Computed values

crystal; symmetry; theory; result
Ba3Ca2Bi3; P6_3/mcm; r2SCAN+rVV10; compression modulus 30 GPa
TaNi2Zn; Fm-3m; r2SCAN meta-GGA; "ε1 at 633 nm 16; absorptive part ε2 of the complex permittivity for 633 nm light 18"
MnNbCl6; C2/c; r2SCAN+U+rVV10; "average atomic basin volume of manganese from Bader analysis 11.1 Å3; average atomic basin volume of niobium from Bader analysis 12.1 Å3; average atomic basin volume of chlorine from Bader analysis 29.2 Å3"
LaNi4Sn6; Fmm2; r2SCAN meta-GGA; "electron occupation of the 5s subshell per tin atom 1.5; centre of gravity of the occupied Sn 5s states with respect to the Fermi energy -7.76 eV; electron occupation of the 5p subshell per tin atom 2.7; centre of gravity of the occupied Sn 5p states with respect to the Fermi energy -3.56 eV"